First-principles data

fragmentation of gaseous GeBr₂I₂⁺ to GeBr₂I⁺ and a neutral I atom by ωB97M-V//ωB97X-D3(BJ) (remark: not checked against measurements) -> 0 K dissociation energy 0.81 eV
gas-phase dissociation CH3CF2⁺ → CH2=CF2 + H⁺, parent molecule: 1,1-difluoroethyl radical by ωB97M-V//ωB97X-D3(BJ) (remark: not checked against measurements) -> 0 K dissociation energy 7.49 eV
the gas-phase dissociation TeHMe⁻ (in loosely held pieces) → TeMe + H⁻ by ωB97M-V//ωB97X-D3(BJ) (remark: not checked against measurements; the ion is at best metastable) -> 0 K dissociation energy 1.77 eV
cleavage of the free La(SH) cation into La⁺ and a neutral SH fragment by ωB97M-V//ωB97X-D3(BJ) (remark: not checked against measurements; an atom's spin-orbit lowering may be too small) -> 0 K dissociation energy 3.68 eV
unimolecular decomposition LaCl₂I⁻ → Cl⁻ + LaClI in vacuum by ωB97M-V//ωB97X-D3(BJ) (remark: not checked against measurements) -> 0 K dissociation energy 3.37 eV
gas-phase dissociation InF3(py)⁺ (in loosely held pieces) → InF2(py) + F⁺, py: pyridine by ωB97M-V//ωB97X-D3(BJ) (remark: not checked against measurements) -> 0 K dissociation energy 11.84 eV
gas-phase dissociation InH(NEtMe)⁺ → InH⁺ + NEtMe by ωB97M-V//ωB97X-D3(BJ) (remark: not checked against measurements) -> 0 K dissociation energy 2.85 eV
gas-phase dissociation TaCl5(AsH3)⁺ (in loosely held pieces) → TaCl5 + AsH3⁺ by ωB97M-V//ωB97X-D3(BJ) (remark: not checked against measurements; DFT may falsely share the charge between the ion's pieces) -> 0 K dissociation energy 0.92 eV
the gas-phase dissociation Ir(dmae)⁺ → Ir + dmae⁺ (rearranged), dmae: 2-dimethylaminoethoxo by ωB97M-V//ωB97X-D3(BJ) (remark: not checked against measurements) -> 0 K dissociation energy 2.11 eV
the gas-phase dissociation RuF3Cl⁺ → RuF3⁺ + Cl by ωB97M-V//ωB97X-D3(BJ) (remark: not checked against measurements; a ground state's spin is unsure) -> 0 K dissociation energy 2.09 eV
the gas-phase dissociation AlMe2(O2CH)⁻ → AlMe2⁻ + O2CH by ωB97M-V//ωB97X-D3(BJ) (remark: not checked against measurements; the ion is at best metastable) -> 0 K dissociation energy 5.03 eV
gas-phase dissociation TiF3(NMe2)⁺ → TiF3⁺ + NMe2 by ωB97M-V//ωB97X-D3(BJ) (remark: not checked against measurements) -> 0 K dissociation energy 3.69 eV
gas-phase formation of H⁻ and CCl₂Br from the loosely held adduct CHCl₂Br⁻ by ωB97M-V//ωB97X-D3(BJ) (remark: not checked against measurements) -> 0 K dissociation energy 4.47 eV
gas-phase fragmentation of precursor ion SiCl(OH)⁺ to product ion SiCl⁺ and neutral OH by ωB97M-V//ωB97X-D3(BJ) (remark: not checked against measurements) -> 0 K dissociation energy 3.05 eV
gas-phase H-loss channel NH₂OH⁻ → H₂NO⁻ + H (parent anion made up of loosely bound fragments), parent molecule: hydroxylamine by ωB97M-V//ωB97X-D3(BJ) (remark: not checked against measurements; the ion is at best metastable) -> 0 K dissociation energy 2.91 eV
gas-phase dissociation tBuCOOH⁺ → (CH3)2CC(O)OH⁺ (rearranged) + CH3, parent molecule: pivalic acid by ωB97M-V//ωB97X-D3(BJ) (remark: not checked against measurements) -> 0 K dissociation energy 0.54 eV